{"compound": "Pt1 Sc5", "space_group": "C2/m, no. 12", "method": "r2SCAN", "spin contribution to the total magnetic moment with SOC [μB per formula unit]": 1.17}
{"compound": "B3 Cr1 Fe1", "space_group": "Cmcm, no. 63", "method": "r2SCAN", "Cr 3d projected DOS at the Fermi level (states/eV per Cr atom)": 0.76, "Fe 3d projected DOS at the Fermi level (states/eV per Fe atom)": 0.53, "B 2p projected DOS at the Fermi level (states/eV per B atom)": 0.055}
{"compound": "Ba2CmWO6", "space_group": "C2/m, no. 12", "method": "r²SCAN+U", "heat of formation [eV/atom]": -3.04}
{"compound": "Mo2 S4 Se2 W1", "space_group": "P3m1, no. 156", "method": "r²SCAN+rVV10 shifted to the HSE06 gap", "long-wavelength limit of the optical refractive index n∞": 3.43, "ε∞": 11.8, "optical constant n at 589 nm": 4.38, "Δn(λ → ∞)": 0.777, "birefringence Δn at 589 nm": 1.731, "energy at which direct absorption first reaches 1 per micrometre [eV]": 1.93}
{"compound": "Cl6 K2 Mg1 Mn1", "space_group": "R-3m, no. 166", "method": "HSE06", "theoretical minimum vertical gap between the valence and conduction bands [eV]": 5.29}
{"compound": "Sr4TeSe3", "space_group": "P2/c", "method": "r²SCAN+SOC", "hole-band spin splitting [meV]": 0.00, "valence-band spin-splitting coefficient α [eV Å]": 0.00, "conduction-electron spin splitting [meV]": 0.00, "conduction-band spin-splitting coefficient α [eV Å]": 0.00}
{"compound": "Bi1 Ga1 O3", "space_group": "Cm, no. 8", "method": "r2SCAN", "energy above the hull (EAH) [meV per atom]": 28, "E_coh [eV/atom]": 4.40, "D_calc [g/cm^3]": 8.33, "formation energy per atom including spin-orbit coupling [eV/atom]": -1.579}
{"compound": "C11H8O4", "space_group": "P-1, no. 2", "method": "r²SCAN+rVV10", "energy above the hull (EAH) [meV per atom]": 243, "E_coh [eV/atom]": 5.31, "D_calc [g/cm^3]": 1.56}
{"compound": "ordered Ta0.5Nb0.5Pt", "space_group": "Cmmm, no. 65", "method": "r2SCAN", "heat of formation [eV/atom]": -0.70}
{"compound": "C7H8N2O2", "space_group": "P-1", "method": "r²SCAN+SOC", "hole-band spin splitting [meV]": 0.00, "valence-band spin-splitting coefficient α [eV Å]": 0.00, "conduction-electron spin splitting [meV]": 0.00, "conduction-band spin-splitting coefficient α [eV Å]": 0.00}
{"compound": "Cl2 F4 Li1 Ru1", "space_group": "P-42_1m, no. 113", "method": "r²SCAN+rVV10", "AFM ordering temperature (TN) [K]": 60, "mean-field critical temperature [K]": 145, "paramagnetic Curie–Weiss temperature [K]": -145, "spin wave (SW) bandwidth WSW [meV]": 27, "maximum magnon propagation speed [km s⁻¹]": 14}
{"compound": "Ca2Rh", "space_group": "I4/mmm", "method": "r²SCAN+rVV10", "ωp [eV]": 4.92, "√⟨v_F²⟩ [×10⁵ m/s]": 7.14, "electrical resistivity times electron MFP [×10⁻¹⁶ Ω m²]": 14.9, "smallest intraband plasma frequency [eV]": 4.88, "maximum Drude plasma frequency [eV]": 4.94, "ρ × λ (best axis) [×10⁻¹⁶ Ω m²]": 14.6}